Simulation summary

formula; symmetry; system; functional; density of states within about 0.4 eV of the Fermi level [states/eV per atom]
Si4GeC3; P-43m, cubic; neutral Si antisite on the C site, supercell of 64 atoms; r2SCAN+D3(BJ); 0.087